First-principles data

At the DFT-r2SCAN level, orthorhombic IrReGeSi$_{2}$ [Pbcn] shows an average volume per atom of 14.7 Å3/atom. At the HSE06+D3 level, orthorhombic Ag$_{2}$BaSe$_{2}$ [Pnma] shows an average volume per atom of 24.5 Å3/atom. According to DFT-r2SCAN, tetragonal Mn$_{11}$Ge$_{9}$N$_{20}$ [I$\bar{4}$] has an average volume per atom of 11.7 Å3/atom. At the DFT-r2SCAN level, orthorhombic Mg$_{2}$GeS$_{4}$ [Cmcm] shows an average volume per atom of 24.2 Å3/atom. At the DFT-r2SCAN level, orthorhombic PtMo$_{2}$ [Cmcm] shows an average volume per atom of 15.5 Å3/atom. At the DFT-HSE06 level, tetragonal HfRa$_{2}$O$_{4}$ [I4/mmm] shows an average volume per atom of 17.6 Å3/atom. At the r2SCAN+rVV10 level, monoclinic AgSbTe [C2/m] shows an average volume per atom of 27.9 Å3/atom. According to DFT-r2SCAN, rhombohedral TaAl$_{2}$NaN$_{4}$ [R$\bar{3}$m] has an average volume per atom of 11.4 Å3/atom. At the HSE06+D3 level, triclinic C$_{10}$H$_{17}$ [P$\bar{1}$] shows an average volume per atom of 7.8 Å3/atom. According to DFT-r2SCAN, trigonal WIn$_{2}$O$_{6}$ [P321] has an average volume per atom of 12.3 Å3/atom. According to DFT-r2SCAN, trigonal Ru$_{24}$W$_{8}$Sc$_{15}$N$_{12}$ [P$\bar{3}$] has an average volume per atom of 13.4 Å3/atom. According to DFT-PBEsol, Cu3Al4Si4 [Ibam] has an average volume per atom of 14.4 Å3/atom. According to DFT-r2SCAN, triclinic Pt$_{2}$Pd$_{3}$K$_{4}$Cs$_{6}$C$_{10}$ [P1] has an average volume per atom of 27.4 Å3/atom. According to HSE06+D3, orthorhombic YSbS$_{3}$ [Pnma] has an average volume per atom of 21.6 Å3/atom. According to r2SCAN+rVV10, InGeS [R-3m] has an average volume per atom of 25.3 Å3/atom. At the r2SCAN+rVV10 level, orthorhombic InK$_{3}$P$_{2}$ [Ibam] shows an average volume per atom of 30.7 Å3/atom.